Calculated properties

K2AlInTe4 (I-42m) by HSE06 → lowest optical phonon at the zone centre (negative if imaginary) 57.60 cm⁻¹
LaRh₂B₂C (I4/mmm) by r2SCAN (remark: without LO-TO splitting) → highest zone-center phonon frequency 1210 cm⁻¹
ZnO, under biaxial strain of -3% in the (10-10) plane, other dimensions fixed by PBEsol+U → energy relative to the unstrained cell 23.16 meV/atom, mean in-plane stress, positive in tension -11.31 GPa
InAl₃N₂As₂ (P3m1) by HISS → density of states within about 0.2 eV of the Fermi level 0.027 states/eV per atom
Fr₂RbH₃ (I4/mmm) by SG4 → elastic Debye temperature 132.5 K
EuC₂ (I4/mmm), (001) in-plane biaxial strain of +1% by PET-OMat-S (machine-learned potential) → lowest optical phonon at the zone centre (negative if imaginary) 221.0 cm⁻¹
LaIBr₂ (Cmc2₁) by CHGNet 0.3.0+D3(BJ) (machine-learned potential) (remark: doubtful: it relaxed to a cell whose proportions differ from the given one's by over 8%) → volume 32 Å³ per atom
LiAlSiSe₄ (I-4) by PET-OMat-S (machine-learned potential) → bulk modulus 26 GPa
C40 TiSi₂ by PET-MAD-S 1.6 (machine-learned potential) (remark: without LO-TO splitting) → highest zone-center phonon frequency 386 cm⁻¹
Ca₂CN₂Cl₂ (C2/m) by PET-OMAD-S (machine-learned potential) (remark: without LO-TO splitting) → highest zone-center phonon frequency 2029 cm⁻¹
Hf₃TeSe₅ (P31m) by r2SCAN+D3(BJ) → mean electron effective mass 0.47 electron masses
AuBGeO₄ (I-4) by HSE06 → formation energy -1.4 eV per atom
Ru₂InSn (P4/mmm) by PBEsol → lowest optical phonon at the zone centre (negative if imaginary) 104.5 cm⁻¹, resistivity from phonons at 300 K (in the basal plane) 6.835 μΩ cm, resistivity from phonons at 300 K (along c) 6.300 μΩ cm, electron-phonon coupling constant λ 0.195, electrons' mean free path at 300 K 19.68 nm
Sr₂AgAuCu₂Si₄ (C222) by r2SCAN → density of states within about 0.4 eV of the Fermi level 0.307 states/eV per atom, shear modulus (Hill average) 51.95 GPa, Young's modulus (Hill average) 130.6 GPa, highest zone-centre vibration of the computed cell 370.0 cm⁻¹, energy of mixing from SrAuCuSi2 and SrAgCuSi2 in the I-4m2 structure -1.013 meV/atom, Poisson's ratio (Hill average) 0.257
Cu₄SiGeSe₆ (Cm) by PBEsol → volume 21 Å³ per atom
ZrLiSi (P-6m2) by HISS → density of states within about 0.2 eV of the Fermi level 0.399 states/eV per atom, mean Fermi velocity 3.936 10⁵ m/s, shear modulus (Hill average) 87.69 GPa, Young's modulus (Hill average) 208.2 GPa, elastic constant C11 222.6 GPa, elastic constant C12 36.88 GPa